α-cristobalite SiO2(101) with 4.9 single silanols per nm², C atom (in C10H26MoN3O; bonded to 3 H and N; one of 2 alike) of the adsorbed product of the step O-Mo(NtBu)2(NMe2)* + H2O → O-Mo(NtBu)(NHtBu)(NMe2)(OH)* (earlier: Mo(NtBu)2(NMe2)2 binds at O-H and loses NMe2 as HNMe2), coverage 0.61 per nm² / HSE06 ΔSCF on r2SCAN+rVV10 geometries (remark: its lab check passed, but had no case like this; the product may have lower forms) / C 1s BE (vs. E_vac of the adsorbate-free surface, one-point calibration to experiment) 291.19 eV
non-crystalline Si3N4 functionalized with NH2 at 4.3 groups/nm² and NH at 4.3 groups/nm², C atom (in a molecule with no bond to the surface; bonded to 2 O and C) of intact adsorbed acetic acid, adsorption density 0.86 nm⁻² / r2SCAN ΔSCF on r2SCAN+rVV10 geometries (remark: its lab check passed, but had no case like this; one small patch, and a learned potential made the glass; the surface is metastable, as it has a lower form; less sure, as electrons probably drifted into a level that the hole pulls down) / C 1s BE (vs. E_vac of the adsorbate-free surface, one-point calibration to experiment) 292.97 eV
amorphous HfO2 surface at a coverage of 6.7 OH per nm², C atom (in a molecule with no bond to the surface; bonded to H and 2 C; one of 2 alike) of intact adsorbed thiophene, adsorption density 0.84 nm⁻² / PBEsol ΔSCF on r2SCAN+rVV10 geometries (remark: its lab check passed, but had no case like this; one small patch, and a learned potential made the glass) / C 1s BE (vs. E_vac of the adsorbate-free surface, one-point calibration to experiment) 289.42 eV
hydroxyl-covered (0001) face of alpha-Al2O3 bearing 15.3 bridged OH groups per square nanometre, C atom (in a molecule with no bond to the surface; bonded to H, 2 C and Pt; one of 4 alike) of intact adsorbed Pt(MeCp)Me3, adsorption density 0.73 nm⁻² / PBEsol ΔSCF on r2SCAN+rVV10 geometries (remark: its lab check passed, but had no case like this) / C 1s BE (vs. E_vac of the adsorbate-free surface, one-point calibration to experiment) 289.38 eV